First-principles data

| crystal | space group | system | method | remark | E_a of the net-transport (non-tracer) diffusivity of Re along a at 300 °C [eV] | log10 of the mass-transport (non-tracer) diffusion coefficient of Re along the a axis in cm²/s at 100 °C | log10 of the mass-transport (non-tracer) diffusion coefficient of Re along the a axis in cm²/s at 300 °C | log10 of the mass-transport (non-tracer) diffusion coefficient of Re along the a axis in cm²/s at 400 °C | D_0 of Re along the a axis for net transport (not tracer diffusion) [cm²/s] | ΔV* for Re diffusion ∥ a (net transport, not tracer) [atomic volumes] |
|---|---|---|---|---|---|---|---|---|---|---|
| ReAl6 | Cmcm | ideal stoichiometry | r2SCAN + transition-state theory with r2SCAN vibrations | this method missed its lab check on diffusion in compounds; a lower path may exist | 3.93 | -51.5 | -33.1 | -27.9 | 30 | -0.99 |